| formula | symmetry | method | result |
|---|---|---|---|
| Cs2InGaBr6 | Fm-3m | r2SCAN+rVV10 | mean Cs Bader volume 40.5 Å³; mean In Bader volume 15.4 Å³; mean Ga Bader volume 19.4 Å³; mean Br Bader volume 38.5 Å³ |
| YbTa2B6 | P6/mmm | r²SCAN | mean Yb Bader volume 12.9 Å³; mean Ta Bader volume 11.4 Å³; mean B Bader volume 8.6 Å³ |
| PbCu3TeO7 | Pnma | r2SCAN+U | mean Pb Bader volume 21.6 Å³; mean Cu Bader volume 10.1 Å³; mean Te Bader volume 8.7 Å³; mean O Bader volume 12.4 Å³ |
| Ru5ZnSi4 | P4/mmm | r²SCAN | mean Ru Bader volume 15.5 Å³; mean Zn Bader volume 10.9 Å³; mean Si Bader volume 9.3 Å³ |